Computed values

With PBE0, we obtain for SrCaAl2Si2O8F2 in C2 a theoretical Eg (direct) of 7.892 eV. Calculations on YScInGaN4 in Pm with DFT (r2SCAN) yield a formation energy per atom of -0.96 eV/atom. With hybrid DFT (HSE06), we obtain for CrB-type CaSi in Cmcm a minimum optical phonon frequency ω_min at the Γ point (imaginary modes negative) of 140.7 cm^-1. With DFT (r2SCAN), we obtain for MoAl2Cu in Pmmm a density ρ of 6.290 g/cm3, a mean nearest-neighbor separation of 2.648 Å, a lattice parameter a of 2.781 Å, a b-axis length of 3.489 Å, a unit-cell edge length c of 5.807 Å and an avg. NN distance at the Al site (12 neighbors) of 2.722 Å.